B at the bcc W Σ13 (510)[001] symmetric tilt boundary, most stable interstitial site, one solute atom per 0.77 nm²; r2SCAN (remark: this method missed its lab check); energy change on moving the solute from an interstitial site in bulk W to the segregation site: -4.81 eV